Computed values

Within optB88-vdW, ordered Hf0.25Zr0.25Ti0.5O2 in Pm (remark: doubtful) is found to have an average electron effective mass of 1.67 m₀. Within LDA, I8 Pb1 Sn3 in P-3m1 is found to have an average electron effective mass of 0.27 m₀. As1 Cs8 I4 Mg4 Sb3 in P1 was studied in AM05, where its average electron effective mass equals 0.22 m₀. Within r2SCAN, cubic BaTiO3 in Pm-3m is found to have an average electron effective mass of 0.64 m₀. As measured, BaTiO3 (phase not stated) has an electron mass of 10 m_e (smallest effective mass, slightly oxygen-deficient).